First-principles data

- double perovskite Mn2FeSbO6, (011) surface plane: r2SCAN+U surface formation energy 1.19 J m-2
- La2O2(O2) (space group C2/m, No. 12), (201) surface plane: DFT-r2SCAN surface formation energy 0.83 J m-2
- Hg3Zn7Si10As20 (space group C2, No. 5), (013) surface plane: DFT-r2SCAN (remark: may be polar) surface formation energy 0.72 J m-2
- AcCuBi2 (space group I4/mmm, No. 139), (105) surface plane: r2SCAN+rVV10 surface formation energy 0.83 J m-2
- Mg5Ag9 (space group Pmma, No. 51), (001) surface plane: DFT-r2SCAN surface formation energy 0.88 J m-2
- BeAl2SiO6 (space group Pmna, No. 53), (012) surface plane: DFT-r2SCAN surface formation energy 1.58 J m-2
- RaAg2GeS4 (space group Ama2, No. 40), (010) surface plane: r2SCAN+rVV10 surface formation energy 0.70 J m-2
- Sc4O3N2 (space group Cmcm, No. 63), (001) surface plane: DFT-r2SCAN (remark: may be polar) surface formation energy 1.49 J m-2
- CdGa7Al7PbAs16 (space group C2, No. 5), (100) surface plane: DFT-r2SCAN (remark: may be polar) surface formation energy 0.73 J m-2
- V2Ga5 (space group P4/mbm, No. 127), (001) surface plane: r2SCAN+rVV10 surface formation energy 1.85 J m-2
- Cu2SeS (space group I-42d), (100) surface: DFT-PBEsol surface formation energy 0.42 J m-2
- LaSnGe (space group Cmcm, No. 63), (111) surface plane, another cut: DFT-r2SCAN surface formation energy 0.73 J m-2
- Ag5Ga6O12 (space group I-4, No. 82), (103) surface plane: DFT-r2SCAN surface formation energy 0.87 J m-2
- HfAs2 (space group Pnma, No. 62), (101) surface plane: DFT-r2SCAN surface formation energy 1.12 J m-2
- (XeF2)(TeF6) (space group R-3, No. 148), (2-1-13) surface plane: r2SCAN+rVV10 surface formation energy 0.09 J m-2
- Al7Sb2Te8 (space group C2, No. 5), (100) surface plane: r2SCAN+rVV10 (remark: perhaps lowered by a distortion) surface formation energy 0.70 J m-2
- AgNi2O4 (space group P2/m, No. 10), (11-3) surface plane: DFT-r2SCAN surface formation energy 0.53 J m-2
- Pt3Bi2Sb (space group Cmcm, No. 63), (190) surface plane: DFT-PBEsol surface formation energy 0.79 J m-2
- Ni3Al2Si3 (space group Pmmn), (100) surface, no spin: DFT-r2SCAN surface formation energy 1.65 J m-2
- Ir4Zn3Ga (space group Im-3m, No. 229), (211) surface plane: DFT-r2SCAN surface formation energy 2.27 J m-2
- NiTiO3 (space group R3c, No. 161), (10-14) surface plane: r2SCAN+U (remark: may be polar) surface formation energy 2.14 J m-2
- Sr2La2Mg2TaSbO12 (space group P21, No. 4), (20-1) surface plane: DFT-r2SCAN surface formation energy 1.45 J m-2
- Ba3Cu(PF6)8 (space group Amm2, No. 38), (010) surface plane: r2SCAN+rVV10 (remark: perhaps lowered by a distortion) surface formation energy 0.18 J m-2
- TbCuAuAs2 (space group P3m1), (01-13) surface: DFT-r2SCAN surface formation energy 0.55 J m-2
- HfTa2C3 (space group Immm), (010) surface: DFT-r2SCAN surface formation energy 1.79 J m-2
- In3(PO4)2 (space group I-43d), (110) surface: DFT-r2SCAN surface formation energy 0.83 J m-2
- Ta3O7I (space group Cmcm), (010) surface: DFT-r2SCAN surface formation energy 0.03 J m-2
- Mg5InAl9Te20 (space group I-4), (211) surface: r2SCAN+rVV10 surface formation energy 0.50 J m-2
- PdHfTi2S6 (space group P312, No. 149), (2-1-12) surface plane: DFT-r2SCAN surface formation energy 0.41 J m-2
- HgZnSe2 (space group I-42d, No. 122), (110) surface plane: r2SCAN+rVV10 surface formation energy 0.42 J m-2
- CsAlAs4 (space group Pnma, No. 62), (101) surface plane: DFT-r2SCAN surface formation energy 0.53 J m-2
- Al6As4S3 (space group Cmc21), (310) surface: r2SCAN+rVV10 surface formation energy 0.76 J m-2